{"formula": "TiN(100) with one Ti at 2.2 Å depth replaced by Mn", "xc": "rev-vdW-DF2", "Mn height above the topmost atoms of the clean surface [Å]": -2.20, "off-center displacement of Mn [Å]": 0.00, "nearest-neighbor Mn–N distance [Å]": 2.09, "nearest-neighbor Mn–Ti distance [Å]": 2.91, "QTAIM charge of Mn [e]": 1.15, "ΔM_slab [Bohr magnetons]": 3.6}